DFT results

## Cu15Fe3Sc15GaAlTiO38N (space group P3)
r2SCAN+U, by a search for non-collinear orders results
net moment with spins free to turn: 0.00 μB per formula unit